DFT results

compound & system & method & remark & result \\
\hline
gas-phase dissociative attachment (e + CF$_2$BrCF$_2$Br → F + CF$_2$BrCFBr⁻, anion made up of weakly associated fragments) & parent molecule: 1,2-dibromotetrafluoroethane & PBE0-D3(BJ)//ωB97X-D3(BJ) & not checked against measurements & thermochemical threshold E$_{th}$(0 K) 1.98 eV \\
(001)-oriented ferroelectric PbTiO$_3$ film (P4mm) sandwiched between short-circuited TiN(001) electrodes & 16 cation planes thick, ending in TiO2 below and PbO above, rock-salt TiN strained to fit the film, abrupt single-domain model, polarized away from the top interface & r2SCAN+rVV10 & not checked against measurements; the electrode is strained by up to 8.1%; carriers spilled into the film in r2SCAN+rVV10, so barriers and fields reflect a pinned band edge, not the interface & film-center-to-bulk ratio of out-of-plane polarization 92 % \\
bare W(110) surface & inhibitor layer of acetylacetone (enol) (bound by Hacac → C5H7O2* + ½ H2), 1.48 nm² cell, 0.7 molecules per nm² & r2SCAN+rVV10 & this form may be reached only by further steps & mean d(C-W) of the bonds to the surface 2.35 Å; mean d(O-W) of the bonds to the surface 2.12 Å; mean Q$_{Bader}$ of a molecule's largest adsorbed fragment -1.84 e; change in the cell's dipole moment from the uninhibited surface (positive if its positive end points outward) 0.47 e Å \\
gaseous SiCl3(dmae)⁺ & doublet, cation of: trichloro(2-dimethylaminoethoxy)silane & ωB97X-D3(BJ) & - & ZPVE 4.107 eV \\
S-doped InAs (F-43m, 6.6×10²⁰ cm⁻³, 3.7% of As sites substituted) & periodic array of neutral dopants, at the undoped r2SCAN+rVV10 lattice, no spin-orbit coupling & DFT-r2SCAN & the same calculation in HSE06 missed its lab check; the sampled k-points may miss some valleys & optical bandgap increase of the undoped host with as many excess electrons in a homogeneous neutralizing background 1.438 eV; optical effective mass of the undoped host with the same number of electrons added in a jellium background 0.238 m_0; Drude plasma frequency of the pristine host with the same electron concentration and a uniform compensating background 1.95 eV \\
pre-reaction complex of the gas-phase protolysis Al(CH$_3$)$_2$Cl + HCOOH → Al(HCOO)(CH$_3$)Cl + CH$_4$ & singlet & r2SCAN-D4//ωB97X-D3(BJ) & not checked against measurements & 298 K enthalpy referenced to the isolated reactants -118.5 kJ mol⁻¹ \\
CF$_2$ on H-terminated diamond(100)-(2×1), one H per dimer atom & coverage 0.99 per nm², intact & r2SCAN+rVV10 & - & smallest interatomic distance between non-bonded adsorbate C and surface H atoms 2.28 Å; largest Δr(C–F) upon adsorption 0.003 Å \\
V segregant at the coincidence interface between Cu(111) and β-Si$_3$N$_4$(0001) & one solute atom per 0.50 nm², matched at 9:1 surface cells, rotated by 0°, Si3N4 strained by -0.3% and -0.3% & DFT-r2SCAN & not checked against measurements; an idealized interface, with no sites tried inside the Si3N4 & impurity segregation energy from substitutional solution in bulk copper, energetically most favourable site (negative if bound) -0.75 eV \\
the gas-phase dissociative ionization e⁻ + H2S2 → SH⁺ + SH + 2 e⁻ & parent molecule: disulfane & r2SCAN-D4//ωB97X-D3(BJ) & not checked against measurements & thermochemical threshold E$_{th}$(0 K) 13.00 eV \\
amorphous InGaZnO$_4$ quenched at 3 K/ps & Zn atom (bonded to 4 O; 3.22 Å from the defect) at interstitial H (charge -1; as H on metal; nearest metals Ga at 1.6 Å, In at 2.1 Å, Zn at 2.6 Å, Zn at 3.2 Å and Zn at 3.3 Å) & DFT-r2SCAN & such values missed their lab check; a learned potential made the glass; usually not the lowest form at this charge; includes a lasting rearrangement of the glass; the sign means little, as η is near 1 & QCC C_Q for Zn-67 17.4 MHz; η$_Q$ 0.97 \\
bare MgO(100) surface & surface Mg atom (bonded to 5 O, and to Cl of the adsorbate; level with the adsorbate-free surface's top heavy atom) beside intact adsorbed SiMe3Cl, coverage 0.71 per nm² & PBEsol ΔSCF on r2SCAN+rVV10 geometries & its lab check passed, but had no case like this; at best metastable, as a reacted form is lower & E$_B$(Mg 2p3/2) − E$_B$(substrate Mg 2p3/2) 0.60 eV \\
hexafluoroacetylacetone (enol) adsorbed on bare Si0.5Ge0.5(100), with buckled dimers (p(2×2)) & coverage 0.82 per nm², intact & r2SCAN+rVV10 & one random arrangement of the alloy & net Bader charge of the adsorbate -1.30 e; adsorbate-induced shift of the vacuum level 0.07 eV \\
Pt(111) with a terrace F coverage of 3.7 nm⁻² & etch step *PtF + *F → PtF2(g) (the Pt is an adatom, and takes F from the terrace), 1.07 nm² cell & rev-vdW-DF2//r2SCAN+rVV10 & not checked against measurements; its electronic state is in doubt; the product is barely a minimum & E$_{rxn}$ to the adsorbed product state 0.22 eV \\
otherwise adsorbate-free InP(001) in the 2×4 mixed-dimer structure & reaction H* → H(g) (desorption of a radical) at a surface In atom, a neighbouring P bears nothing, 2.77 nm² cell & rev-vdW-DF2//r2SCAN+rVV10 & not checked against measurements; its electronic state is in doubt & desorption reaction energy 1.67 eV \\
Si-doped InAs (F-43m, 5.6×10²⁰ cm⁻³, 3.12% of As sites substituted) & periodic array of neutral dopants, at the undoped r2SCAN+rVV10 lattice, no spin-orbit coupling & LAK on r2SCAN geometries & not checked against measurements & band velocity at the Fermi surface normalized to the undoped band's (corrected for the dopant array's band folding) 1; spectral weight of the unfolded band at the Fermi surface 89 %; proportion of the band's wavefunction weight on Si sites at E = E$_F$ 5.3 %; wavefunction weight of the undoped band on the replaced atom at k$_F$ 2.3 % \\
cyclo[C(CCH$_3$)CCHCHCH](a) → cyclo[C(CCH$_2$)CCHCHCH](a) + H(a) step on a NiSi$_2$(111) slab with Si termination & - & harmonic transition-state theory on rev-vdW-DF2 & this method missed its lab check on barriers & decadic logarithm of the forward rate coefficient in s⁻¹ at 200 °C 1.4; decadic logarithm of the forward rate coefficient in s⁻¹ at 300 °C 3.4; decadic logarithm of the forward rate coefficient in s⁻¹ at 400 °C 4.7; log₁₀(k_−1/s⁻¹), reverse step, per site with θ = 1 for each reacting adsorbate, T = 300 °C 6.9 \\
the aqueous cleavage of the Ge-O bond of Ge(OH)3-OH by HF2⁻ & 3 further explicit waters, etchant at 1 mol/L, associative path & ωB97M-V/SMD//B3LYP-D4 & this method missed its lab check & electronic energy of the exit-channel complex relative to the separated-reactant asymptote -94.1 kJ mol⁻¹ \\
gas-phase reaction In(NMe2)3 + H2S → In(NMe2)2(SH) + HNMe2 & - & ωB97M-V & - & size of the imaginary frequency along the reaction coordinate at the transition state 290 cm⁻¹; S···H separation in the TS structure for the bond undergoing scission 1.448 Å; In···N separation in the TS structure for the bond undergoing scission 2.114 Å; N-H distance of the forming bond at the TS 1.679 Å; In-S distance of the forming bond at the TS 2.863 Å \\
AlH(CH$_3$)$_2$(ads) → Al(CH$_3$)$_2$(ads) + H(ads) on Al-terminated γ-TiAl(110) & - & harmonic transition-state theory on optB88-vdW//rev-vdW-DF2 & the same calculation in rev-vdW-DF2 missed its lab check on barriers; further bonds break past the saddle & decadic logarithm of the forward rate coefficient in s⁻¹ at 200 °C 12.9; decadic logarithm of the forward rate coefficient in s⁻¹ at 300 °C 12.9; decadic logarithm of the forward rate coefficient in s⁻¹ at 400 °C 13.0; log₁₀(k_−1/s⁻¹), reverse step, per site with θ = 1 for each reacting adsorbate, T = 300 °C 10.1; log10 of the reactive sticking coefficient at 300 °C 0.0 \\
Ru on W's site in amorphous WN & mean over sites & RPBE on r2SCAN geometries & not checked against measurements; a learned potential made the glass; some hops differ from the host atom's; sites were chosen for an easy hop of the host's atom & energy gained on bringing a W vacancy from far away to a neighbouring site -0.19 eV; ΔE$_a$ vs W self-diffusion, vacancy hop (barrier difference − binding) -0.24 eV \\
gaseous NH2OH & name: hydroxylamine & PBE0-D3(BJ)//ωB97X-D3(BJ) & not checked against measurements; the ion is at best metastable & adiabatic electron affinity for forming the anion as weakly bound fragments -0.15 eV; vertical photodetachment energy of the anion (loosely associated fragments) 2.51 eV \\
an O vacancy with added N near the interface of amorphous Al2O3 on amorphous InGaZnO4 & 2.4 Å into the amorphous InGaZnO4 from interface 1 & DFT-HSE06 & one site in one model; a nearby site is lower; a lower state of another sort isn't counted; a lower structure may be missing; includes a wider rearrangement of the stack; its depth differs with its charge; not checked against measurements & binding energy E$_b$ referenced to an isolated N atom, positive for a bound state, for the Fermi level at the valence band maximum of amorphous InGaZnO$_4$ 4.41 eV; N binding energy with E$_F$ at midgap of a-InGaZnO$_4$ (free-atom reference, positive = bound) 3.10 eV \\
polar Pca2₁ ZrO$_2$ with cation-site Ga and anion-site F fractions of 6.25% and 3.12% respectively & stress-free, one quasi-random Zr30Ga2O62F2 cell, uniform polarization reversal with the polar and spacer layers swapping roles & r2SCAN+rVV10 & - & mean anion travel with respect to the cation sublattice 0.503 Å; Z* of an anion averaged over its travel -1.91 e \\
the third intermediate in the aqueous cleavage of the Sb-O bond of Sb(OH)2-OSb(OH)2 (a cluster model of the native oxide of a III-V compound of Sb) by F⁻ & 3 further explicit waters, etchant at 1 mol/L, associative path; at this point: adduct & B3LYP-D4/C-PCM & - & Sb-O bond distance (bond to the leaving group) 2.560 Å; new Sb–F bond length 2.103 Å; angle between the newly formed bond and the leaving-group bond 172 degrees \\